According to r2SCAN, a N–H defect pair (N_O–H_i) in alpha-quartz SiO2 has an E_bind (energy cost of separating the pair) for (N_O–H_i)⁺ formed from N_O⁰ + H_i⁺ of 1.22 eV and an E_bind (energy cost of separating the pair) for (N_O–H_i)⁰ formed from N_O⁻ + H_i⁺ of 3.67 eV. At the HSE06 level, a C–N defect pair (C_Si–N_i) in diamond cubic Si shows an E_bind (energy cost of separating the pair) for Fermi level at the valence band maximum of 0.77 eV, an E_bind (energy cost of separating the pair) for Fermi level in the middle of the gap of 0.83 eV, an E_bind (energy cost of separating the pair) for Fermi level at the conduction band minimum of 0.72 eV and an E_bind (energy cost of separating the pair) for neutral pair from neutral constituents of 0.83 eV. According to HSE06, a Ta–Y defect pair (Ta_Hf–Y_Hf) in hafnium oxide (HfO2) (space group #29) has an E_bind (energy cost of separating the pair) for (Ta_Hf–Y_Hf)⁺ formed from Ta_Hf⁺ + Y_Hf⁰ of 0.13 eV, an E_bind (energy cost of separating the pair) for (Ta_Hf–Y_Hf)⁰ formed from Ta_Hf⁺ + Y_Hf⁻ of 0.28 eV and an E_bind (energy cost of separating the pair) for (Ta_Hf–Y_Hf)⁻ formed from Ta_Hf⁰ + Y_Hf⁻ of 0.13 eV. According to r2SCAN, a Cl–Re defect pair (Cl_S–Re_W) in tungstenite (WS2) (space group #194) (remark: the donor level of Re_W is probably too deep) has an E_bind (energy cost of separating the pair) for (Cl_S–Re_W)⁺ formed from Cl_S⁺ + Re_W⁰ of 0.39 eV and an E_bind (energy cost of separating the pair) for (Cl_S–Re_W)⁰ formed from Cl_S⁰ + Re_W⁰ of 0.93 eV. According to HSE06, a C–Ca defect pair (C_O–Ca_Ga) in beta-Ga2O3 (space group #12) (remark: the host may rearrange around C_O–Ca_Ga(+1); the host may rearrange around C_O(+2)) has an E_bind (energy cost of separating the pair) for (C_O–Ca_Ga)⁺ formed from C_O²⁺ + Ca_Ga⁻ of 1.08 eV. According to HSE06, a Si–Ti defect pair (Si_N–Ti_Si) in β-Si3N4 (space group #176) (remark: some electrons of Si_N–Ti_Si(-4) may be the host's own; Si_N–Ti_Si(-4) may not be converged) has an E_bind (energy cost of separating the pair) for Fermi level at the conduction band minimum of -0.08 eV. According to HSE06, a Sc–F defect pair (Sc_Zr–F_i) in baddeleyite (ZrO2) (remark: Sc_Zr–F_i(0) can rearrange into a lower defect; the host may rearrange around Sc_Zr–F_i(0); Sc_Zr–F_i can rearrange into a lower defect; the host may rearrange around F_i(0); F_i can rearrange into a lower defect) has an E_bind (energy cost of separating the pair) for (Sc_Zr–F_i)⁰ formed from Sc_Zr⁰ + F_i⁰ of 0.98 eV. According to HSE06, a vacancy of Hf next to a vacancy of O in HfZrO4 (space group Pc) (an ordered alloy) (remark: the host may rearrange around v_Hf–v_O(+1); the host may rearrange around v_Hf(-1); v_Hf can rearrange into a lower defect) has an E_bind (energy cost of separating the pair) for (V_Hf–V_O)⁺ formed from V_Hf⁻ + V_O²⁺ of 1.70 eV. According to HSE06, interstitial O next to interstitial O in alpha-Al2O3 (space group R-3c) has an E_bind (energy cost of separating the pair) for Fermi level in the middle of the gap of 0.40 eV and an E_bind (energy cost of separating the pair) for neutral pair from neutral constituents of 0.40 eV. According to PBE0, a vacancy–H defect pair (V_Ge–H_i) in rutile GeO2 (remark: v_Ge–H_i can rearrange into a lower defect; v_Ge can rearrange into a lower defect) has an E_bind (energy cost of separating the pair) for (V_Ge–H_i)²⁻ formed from V_Ge³⁻ + H_i⁺ of 3.15 eV. At the HSE06 level, N on O's site next to a vacancy of Zn in InGaZnO4 (space group P2/m) (an ordered alloy) (remark: the host may rearrange around N_O–v_Zn(0); N_O–v_Zn can rearrange into a lower defect; the host may rearrange around v_Zn(0)) shows an E_bind (energy cost of separating the pair) for neutral pair from neutral constituents of 2.21 eV. At the HSE06 level, a Zn–Zn defect pair (Zn_In–Zn_In) in bixbyite In2O3 (remark: the host may rearrange around Zn_In–Zn_In(+2); the host may rearrange around Zn_In(+1)) shows an E_bind (energy cost of separating the pair) for (Zn_In–Zn_In)²⁺ formed from Zn_In⁺ + Zn_In⁺ of 1.02 eV. At the HSE06 level, a Sc–vacancy defect pair (Sc_Mg–V_Mg) in periclase (MgO) shows an E_bind (energy cost of separating the pair) for (Sc_Mg–V_Mg)²⁺ formed from Sc_Mg⁺ + V_Mg⁺ of 0.07 eV, an E_bind (energy cost of separating the pair) for (Sc_Mg–V_Mg)⁺ formed from Sc_Mg⁺ + V_Mg⁰ of 0.36 eV, an E_bind (energy cost of separating the pair) for (Sc_Mg–V_Mg)⁰ formed from Sc_Mg⁺ + V_Mg⁻ of 0.73 eV and an E_bind (energy cost of separating the pair) for (Sc_Mg–V_Mg)⁻ formed from Sc_Mg⁺ + V_Mg²⁻ of 1.05 eV. At the HSE06 level, a F–Si defect pair (F_N–Si_Ga) in hexagonal GaN shows an E_bind (energy cost of separating the pair) for (F_N–Si_Ga)³⁺ formed from F_N²⁺ + Si_Ga⁺ of -1.34 eV and an E_bind (energy cost of separating the pair) for (F_N–Si_Ga)⁺ formed from F_N⁰ + Si_Ga⁺ of -0.10 eV. At the HSE06 level, a Sn–Sn defect pair (Sn_C–Sn_C) in cubic diamond (C) (remark: Sn_C–Sn_C(+2) may not be converged) shows an E_bind (energy cost of separating the pair) for Fermi level at the valence band maximum of -1.38 eV. At the HSE06 level, a Li–Y defect pair (Li_Al–Y_Al) in wurtzite AlN (space group #186) (remark: the host may rearrange around Li_Al–Y_Al(+1)) shows an E_bind (energy cost of separating the pair) for (Li_Al–Y_Al)⁺ formed from Li_Al⁺ + Y_Al⁰ of 0.97 eV. At the r2SCAN level, Be on Al's site next to C on As's site in zinc-blende AlAs (space group F-43m) shows an E_bind (energy cost of separating the pair) for (Be_Al–C_As)²⁻ formed from Be_Al⁻ + C_As⁻ of -0.77 eV. At the r2SCAN level, an Al–Al defect pair (Al_Zn–Al_Zn) in zinc telluride (ZnTe) (space group #216) shows an E_bind (energy cost of separating the pair) for (Al_Zn–Al_Zn)²⁺ formed from Al_Zn⁺ + Al_Zn⁺ of -0.33 eV. At the HSE06 level, a B–P defect pair (B_Si–P_Si) in hafnon (HfSiO4) shows an E_bind (energy cost of separating the pair) for (B_Si–P_Si)²⁺ formed from B_Si⁺ + P_Si⁺ of -0.23 eV, an E_bind (energy cost of separating the pair) for (B_Si–P_Si)⁺ formed from B_Si⁰ + P_Si⁺ of 0.05 eV, an E_bind (energy cost of separating the pair) for (B_Si–P_Si)⁰ formed from B_Si⁻ + P_Si⁺ of 0.27 eV and an E_bind (energy cost of separating the pair) for (B_Si–P_Si)²⁻ formed from B_Si⁻ + P_Si⁻ of -0.22 eV. At the PBE0 level, a Ge–Y defect pair (Ge_La–Y_La) in hexagonal La2O3 (remark: the host may rearrange around Ge_La–Y_La(-3)) shows an E_bind (energy cost of separating the pair) for (Ge_La–Y_La)³⁻ formed from Ge_La³⁻ + Y_La⁰ of 0.15 eV. According to r2SCAN, an Ag–Si defect pair (Ag_Zn–Si_Zn) in wurtzite ZnO has an E_bind (energy cost of separating the pair) for (Ag_Zn–Si_Zn)²⁺ formed from Ag_Zn⁰ + Si_Zn²⁺ of 0.42 eV and an E_bind (energy cost of separating the pair) for (Ag_Zn–Si_Zn)⁺ formed from Ag_Zn⁻ + Si_Zn²⁺ of 1.12 eV. At the HSE06 level, an O–S defect pair (O_P–S_P) in zinc-blende InP (space group #216) shows an E_bind (energy cost of separating the pair) for Fermi level at the valence band maximum of -0.16 eV and an E_bind (energy cost of separating the pair) for Fermi level in the middle of the gap of -0.16 eV.